Crystal	Space group	experiment	Functional	Result
triclinic Mo$_{3}$Hf$_{5}$O$_{19}$	#2	-	r2SCAN meta-GGA	density 7.61 g/cm³; energy above competing phases 40 meV/atom; cohesive energy 6.80 eV/atom
tetragonal In$_{2}$Pd$_{11}$Ti$_{7}$	#139	-	r2SCAN meta-GGA	density 9.07 g/cm³; energy above competing phases 14 meV/atom; cohesive energy 4.73 eV/atom; states at Fermi level 0.76 per eV per atom
orthorhombic CuGeO$_{3}$ (copper metagermanate)	#59	CuGeO3 (Pmma): density 5.1 g/cm³ (300 K)	r2SCAN+U+rVV10	density 4.85 g/cm³; energy above competing phases 71 meV/atom
cubic TiO$_{2}$ (titania)	#221	TiO2 (phase not stated): cohesive energy 6.45 eV per atom (heats of formation); TiO2 (rutile, P42/mnm): density 4.23 g/cm³ (natural mineral)	r2SCAN+rVV10	density 3.28 g/cm³; energy above competing phases 102 meV/atom; cohesive energy 6.82 eV/atom
NdGeC6	P6/mmm	-	r2SCAN+D4	density 5.00 g/cm³; energy above competing phases 69 meV/atom; states at Fermi level 0.18 per eV per atom
Tl2W2O7	P21/c	-	r2SCAN meta-GGA	density 8.71 g/cm³; energy above competing phases -20 meV/atom; cohesive energy 5.63 eV/atom
triclinic V$_{4}$Ga$_{3}$NiO$_{16}$	#2	-	r2SCAN+U	density 4.42 g/cm³; energy above competing phases 33 meV/atom
tetragonal Be$_{5}$Sb$_{2}$Te$_{4}$	#119	-	r2SCAN+rVV10	density 5.17 g/cm³; energy above competing phases 17 meV/atom; cohesive energy 3.50 eV/atom
orthorhombic InCdLiI$_{3}$Br	#62	-	r2SCAN meta-GGA	density 4.88 g/cm³; energy above competing phases 41 meV/atom; cohesive energy 2.37 eV/atom
α-germanium(IV) nitride	-	density 5.25 g/cm³ (α)	r2SCAN meta-GGA	density 5.20 g/cm³; energy above competing phases -130 meV/atom; cohesive energy 4.53 eV/atom
trigonal CuTe (copper(II) telluride)	#164	CuTe (Pmmn): cohesive energy 578 kJ/mol (heats of formation); CuTe (orthorhombic, Pmmn): density 7.09 g/cm³ (298 K)	r2SCAN+rVV10	density 6.68 g/cm³; energy above competing phases 99 meV/atom; cohesive energy 3.29 eV/atom; states at Fermi level 0.63 per eV per atom
trigonal InPd$_{8}$B	#162	-	r2SCAN meta-GGA	density 11.06 g/cm³; energy above competing phases -11 meV/atom; cohesive energy 4.49 eV/atom; states at Fermi level 0.31 per eV per atom
orthorhombic AgLiSiS$_{3}$	#20	-	r2SCAN+rVV10	density 3.28 g/cm³; energy above competing phases 10 meV/atom; cohesive energy 3.96 eV/atom
tetragonal Co$_{4}$MgSi$_{2}$	#136	-	r2SCAN meta-GGA	density 6.04 g/cm³; energy above competing phases 89 meV/atom; cohesive energy 4.48 eV/atom; states at Fermi level 0.58 per eV per atom
LaCuTe2	Pnma	-	r2SCAN+rVV10	density 6.79 g/cm³; energy above competing phases 41 meV/atom; cohesive energy 4.53 eV/atom
Ca2RuO4	P21/c	-	r2SCAN meta-GGA	density 4.63 g/cm³; energy above competing phases 24 meV/atom; cohesive energy 5.50 eV/atom; states at Fermi level 0.26 per eV per atom